CdHgSe2 (I-42d), Bi substituting for Se, 1 in 16 by HSE -> substitution energy 2.31 eV
CaPtRuSi$_{2}$ (I-4m2, tetragonal), point defect Ge$_{Si}$, 1 in every 10 substituted by GGA-PBEsol -> substitution energy 0.53 eV
AlCo$_{2}$Ta (Fm-3m, cubic), point defect W$_{Co}$, 1 in every 16 substituted by GGA-PBEsol -> substitution energy 1.66 eV
CuF$_{3}$, point defect Br$_{F}$ in a sheet, 1 in every 24 substituted by SevenNet-0 (machine-learned potential) -> substitution energy 1.07 eV
BiGe$_{5}$La$_{8}$ (I-4, tetragonal), point defect Sn$_{Ge}$ (site 1 of 2), 1 in every 10 substituted by r2SCAN+SOC -> substitution energy 0.21 eV
GeRh$_{4}$TiZn$_{2}$ (P4/mmm, tetragonal), point defect Pb$_{Ge}$, 1 in every 4 substituted by MACE-MPA-0 (machine-learned potential) -> substitution energy 1.80 eV
BiTi$_{6}$Zn (Pm-3, cubic), point defect In$_{Bi}$, 1 in every 4 substituted by OFR2 (remark: doubtful: it includes the strain energy of another functional's geometry) -> substitution energy -0.13 eV
γ-Ni$_{2}$O$_{4}$Si, point defect C$_{Ni}$, 1 in every 16 substituted by r²SCAN -> substitution energy 6.13 eV